{"compound": "Hf3Ru4Al", "space_group": "R-3m", "system": "neutral Al-on-Hf antisite (14-fold site), 32-atom cell", "method": "DFT-r2SCAN", "mean outward NN displacement Δr around the defect [Å]": -0.037, "max. displacement of host atoms [Å]": 0.114}
{"compound": "LiInP2O7 (lithium indium diphosphate)", "space_group": "P21, No. 4", "system": "neutral native lithium interstitial, 44-atom cell", "method": "optB88-vdW", "calculated largest eigenvalue gap in the neighborhood of the Fermi level [eV]": 3.061, "calculated gap between the highest occupied and lowest unoccupied levels [eV]": 0.256}
{"compound": "Ir3Ni4", "space_group": "I4/mmm", "system": "neutral N interstitial, 35-atom cell", "method": "DFT-PBEsol", "DOS near EF (about ±0.4 eV) [states/eV per atom]": 1.412}
{"compound": "Ba6Ag5Ga", "space_group": "C2/m, No. 12", "system": "neutral missing silver atom (site 1 of 3), 24-atom cell", "method": "DFT-r2SCAN", "mean outward NN displacement Δr around the defect [Å]": 0.037, "max. displacement of host atoms [Å]": 0.057}